Simulation summary

Within r2SCAN molecular dynamics, the recoil ejection of CuF from the surface of initially bare Cu(111), then modified (added F: 9.1 per nm²) (kick along the outward normal to the group CuF as a whole with ligands that it shared with its neighbours, which has 9 Cu-Cu, 1 Cu-F and 2 F-Cu bonds to the surface and whose Cu lies 1.33 Å below the highest atom, 0.66 nm² cell at 0 K, one trajectory after a recoil of 6.213 eV) (remark: may be off, as the trajectory didn't conserve energy well) is found to have a ΔE_pot(t = 14.7 fs) of 0.80 eV, a ΔE_pot(t = 29.21 fs) of 1.29 eV, a ΔE_pot(t = 46.89 fs) of 2.15 eV, a ΔE_pot(t = 64.09 fs) of 2.79 eV, a ΔE_pot(t = 85.97 fs) of 3.61 eV and a ΔE_pot(t = 112.09 fs) of 3.83 eV. Within r2SCAN molecular dynamics, one impact of a neutral 25 eV Ar atom on m-HfO2(-111) fluorinated to 18.3 F atoms/nm² (perpendicular impact on a slab at 0 K, lateral offsets of 1.14 Å from F lying 1.0 Å above the uppermost host atom and 1.30 Å from Hf lying 0.5 Å below it, depth positive below that atom) (remark: one trajectory, not a mean) is found to have a ΔE_pot(t = 212.1 fs) of 9.74 eV. One impact of a neutral 4 eV Xe atom on pristine Pt(111) (projectile launched 45° from the normal, aimed to miss one top-layer platinum atom by 1.08 Å and another by 1.87 Å, 0 K substrate, depths taken from the highest host atom, negative above it) was studied in r2SCAN molecular dynamics (remark: one trajectory, not a mean), where its ΔE_pot(t = 431.1 fs) equals 0.65 eV. The recoil ejection of SiCl from the surface of Cl/Si(100) at a coverage of 3.4 nm⁻² (substrate initially bare with p(2×2) buckled dimers) (1.18 nm² cell, 0 K, one simulation of a 9.252 eV kick along the outward normal to the whole SiCl unit, which is anchored by 3 Si-Si bonds and whose Si sits 1.94 Å below the top atom) was studied in r2SCAN molecular dynamics, where its ΔE_pot(t = 9.83 fs) equals 0.93 eV, its ΔE_pot(t = 20.48 fs) equals 2.74 eV, its ΔE_pot(t = 34.36 fs) equals 4.64 eV, its ΔE_pot(t = 51.15 fs) equals 5.66 eV, its ΔE_pot(t = 69.59 fs) equals 6.25 eV and its ΔE_pot(t = 93.03 fs) equals 6.41 eV.